{"formula": "Mo4Se7S", "sg": "R3m", "case": "sheet, 2 layers", "xc": "r²SCAN+D3(BJ)", "energy of cleavage [J/m^2]": 0.45}
{"formula": "α-TiCl3", "sg": "R-3", "case": "sheet, 1 layer", "xc": "r²SCAN+D3(BJ)", "remark": "doubtful: the reference from which the result counts may be unsound", "energy of cleavage [J/m^2]": 0.14}
{"formula": "hexagonal niobium(IV) selenide", "sg": "P63/mmc, #194", "case": "sheet, 4 layers", "xc": "optB88-vdW", "energy of cleavage [J/m^2]": 0.44}
{"formula": "monoclinic SnPtS2Se2", "sg": "C2/m, #12", "case": "sheet, 2 layers", "xc": "rev-vdW-DF2", "energy of cleavage [J/m^2]": 0.37}